Simulation summary

Calculations on Ca4IrSn8 (space group Pmm2) with r²SCAN yield a field gradient Vzz (Ir) of -7.56 ×10²¹ V/m², a field gradient's asymmetry (Ir) of 0.17, a quadrupole coupling size (Ir) of 149 MHz and a highest NQR line (Ir) of 75.0 MHz.
With r2SCAN+rVV10, we obtain for orthorhombic AuKMgSe₂ (space group #67) a field gradient Vzz (Au) of -48.0 ×10²¹ V/m², a field gradient's asymmetry (Au) of 0.51, a quadrupole coupling size (Au) of 635 MHz and a highest NQR line (Au) of 331 MHz.
Calculations on tetragonal AlMn₃Pt₄ (space group #139) with r²SCAN yield a field gradient Vzz (Pt) of 12.6 ×10²¹ V/m² and a field gradient's asymmetry (Pt) of 0.75.
With r²SCAN, we obtain for tetragonal Ir₂Mg₂PdZn₅ (space group #127) a field gradient Vzz (Ir) of -9.37 ×10²¹ V/m² and a field gradient's asymmetry (Ir) of 0.43.
Calculations on monoclinic AcNa₂O₆Os (space group #14) with r²SCAN yield a field gradient Vzz (Os) of 10.8 ×10²¹ V/m², a field gradient's asymmetry (Os) of 0.67, a quadrupole coupling size (Os) of 225 MHz and a highest NQR line (Os) of 121 MHz.
With r²SCAN, we obtain for monoclinic Mg₈Ni₂Pt (space group #12) a field gradient Vzz (Pt) of -6.24 ×10²¹ V/m² and a field gradient's asymmetry (Pt) of 0.20.
Calculations on tetragonal Ga₂LaPt₂ (space group #139) with r²SCAN yield a field gradient Vzz (Pt) of -4.14 ×10²¹ V/m² and a field gradient's asymmetry (Pt) of 0.00.
Calculations on Sr8Pd2Ga (space group Cm) with r²SCAN yield a field gradient Vzz (Pd) of -7.53 ×10²¹ V/m², a field gradient's asymmetry (Pd) of 0.56, a quadrupole coupling size (Pd) of 120 MHz, a highest NQR line (Pd) of 34.2 MHz, a field gradient Vzz (Ga) of 5.67 ×10²¹ V/m² and a field gradient's asymmetry (Ga) of 0.33.